Simulation summary

We ran DD-RSH-CAM on a bromine dopant on a selenium site in ordered ZnSe₀.₂₅S₀.₇₅ (space group P4̄3m) (atomically ordered alloy) and found that its shortest Br–Zn bond length, q = +1 is 2.59 angstrom and its magnitude of the Br displacement from its lattice site for defect charge +1 is 0.00 angstrom.